Calculated properties

V₂CrB₆ [P6/mmm, #191]
functional: DFT-r2SCAN
remark: the magnetic order is undecided
magnetic moment: 0.27 μB per atom

MnFeSn [Cmcm, #63]
functional: DFT-r2SCAN
magnetic moment: 0.00 μB per atom

LiBe₄H₅(BH₄)₄ [P4̄, #81]
functional: DFT-r2SCAN
magnetic moment: 0.00 μB per atom

La8Fe4Ti4SiAs3N12 [Pm]
functional: DFT-r2SCAN
remark: the magnetic order is undecided
magnetic moment: 0.03 μB per atom

Na3TmSb2 [Ia-3]
functional: DFT-r2SCAN
remark: 4f moments left out
magnetic moment: 0.00 μB per atom

LaGa₃O₃ [P3̄, #147]
functional: DFT-r2SCAN
magnetic moment: 0.00 μB per atom

SnTeO₄ [Pna2₁, #33]
functional: r²SCAN+rVV10
magnetic moment: 0.00 μB per atom

NbMo₂O₆ [Pc, #7]
functional: r²SCAN+U
magnetic moment: 0.00 μB per atom

LuMgCo₂ [Pmma, #51]
functional: DFT-r2SCAN
magnetic moment: 0.78 μB per atom

Zr₂SiN₄ [P2₁/m, #11]
functional: DFT-r2SCAN
magnetic moment: 0.00 μB per atom

LiMn2IrPt2 [P4/mmm]
functional: DFT-r2SCAN
remark: the magnetic order is undecided
magnetic moment: 0.00 μB per atom

Bi3Fe2SbO10 [P21]
functional: r²SCAN+U+rVV10
magnetic moment: 0.00 μB per atom